Computed values

At the DFT-PBEsol level, RhPt2Al3 [P4/mmm] shows a lowest optical phonon at the zone centre (negative if imaginary) of 52.54 cm⁻¹.
According to hybrid DFT (HSE06), Ga substituting for Ag in delafossite AgInO2 [R-3m] (1 in 7) has a computed widest gap near the Fermi level of 0.981 eV and a computed gap between filled and empty levels of 0.981 eV. Experiment gives undoped AgInO2 (R-3m) a band gap of 2.0 eV.